Computed values

Compound  Symmetry  Case  Method  Remark  ΔH_f [eV per atom]
orthorhombic SrPtO₃  Cmcm, no. 63  -  BEEF-vdW  doubtful: it includes the strain energy of another functional's geometry  -1.56
orthorhombic Sr₂Au₂Al  Fdd2, no. 43  -  r2SCAN+D4+SOC  doubtful: it includes the strain energy of another functional's geometry  -0.68
tetragonal Co₄Pt₅Ni₄  I4/m, no. 87  -  optPBE-vdW  doubtful: it includes the strain energy of another functional's geometry  -0.02
PbSnTeS  Pmmm  -  AM05  doubtful: it includes the strain energy of another functional's geometry  -0.28
orthorhombic In₄B₄P₂Sb₅As  Fmm2, no. 42  -  r2SCAN meta-GGA  -  0.17
tetragonal BiSO  I4/mmm, no. 139  -  r2SCAN+D3(BJ)-ATM  -  -0.94
tetragonal Ni₂CuIn  I-4m2, no. 119  -  HSE06 hybrid DFT  doubtful: it includes the strain energy of another functional's geometry  -0.03
PbHgSSe  P3m1  -  rMS-RPBEl  doubtful: it includes the strain energy of another functional's geometry  -0.26
monoclinic ScBiS₂  C2/c, no. 15  -  DFT-LDA  doubtful: it includes the strain energy of another functional's geometry  -1.36
orthorhombic MgGeSbAs  I2₁2₁2₁, no. 24  -  DFT-LDA  -  -0.12
orthorhombic YSc₆N₇  Immm, no. 71  -  DFT-LDA  doubtful: it includes the strain energy of another functional's geometry  -2.33
cubic Cu₆BiPS₈  F-43m, no. 216  -  PET-OMat-S (machine-learned potential)  -  -0.19
orthorhombic Mo₆Ag  Fmmm, no. 69  -  HSE06 hybrid DFT  doubtful: it includes the strain energy of another functional's geometry  0.17
tetragonal K₃RbCl₈F₄  I4/mmm, no. 139  -  DFT (PBEsol)  -  -1.43
tetragonal Sr₄Mn₃ReSi₄  I-42m, no. 121  -  N12  -  -0.29
tetragonal CoInSn  P4/mbm, no. 127  -  optB88-vdW  doubtful: it includes the strain energy of another functional's geometry  -0.01
cubic Mg₂RhAu  Fm-3m, no. 225  -  DFT-LDA  doubtful: it includes the strain energy of another functional's geometry  -0.55
In2SSeTe  Cm  sheet, 1 layer  DFT-LDA  doubtful: it includes the strain energy of another functional's geometry  -0.34
cubic Ba₂GaSn₆  Fm-3m, no. 225  -  DFT (PBEsol)  -  -0.42
Na2CdSnS4  I-4  -  PET-OMat-S (machine-learned potential)  -  -0.81
monoclinic SrPbHf₂O₆  Cm, no. 8  -  r2SCAN meta-GGA  -  -3.16
rhombohedral Sc₄In₃AlN₈  R3m, no. 160  -  MACE-MPA-0 (machine-learned potential)  -  -0.99
monoclinic InAlGa₃P₃As₂  Cm, no. 8  -  DFT (PBEsol)  -  -0.34
trigonal Ba₃Ta₂CrO₉  P-3m1, no. 164  -  DFT (PBEsol)  -  -2.92